crystal	case	functional	remark	result
slab model of the tetragonal Hf0.5Zr0.5O2 (100) surface (P42/nmc, free-standing, 8 cation layers)	Miller indices referred to a 3.6 × 3.6 × 5.2 Å cell, alternating Hf and Zr planes, 3 O replaced by NH per 37 Å² cell on each surface	HSE06 on r2SCAN+rVV10 geometries	not checked against measurements; the bare film is only metastable; it may have no barrier to the lower form; only metastable	energy change from the bare film (per O replaced by NH, taking up NH3 and giving off H2O, negative if favorable) 0.818 eV
a free-standing (011) film of 8 cation layers cut from polar orthorhombic (Pca21) HfO2	polar axis c, with 2 H2O taken up on each face and 1 × (H⁺ taken off on the positive face and H⁺ added on the negative face) per 37 Å² cell	one-shot HSE06 on r2SCAN+rVV10 orbitals and geometries	not checked against measurements; the bare film is only metastable	energy change from the bare film (per cell, taking up H2O, negative if favorable) -6.751 eV
nonpolar o-phase (Pbcn) ZrO2 (100) film with 6 layers of metal ions and vacuum on both sides	Miller indices referred to a 5.0 × 5.6 × 5.2 Å cell, 2 H2O adsorbed per 29 Å² surface cell on each side	r2SCAN+rVV10	this method missed its lab check; the Pbcn crystal isn't quite a minimum; the bare film is only metastable	energy change from the bare film (per H2O taken up, negative if favorable) -2.184 eV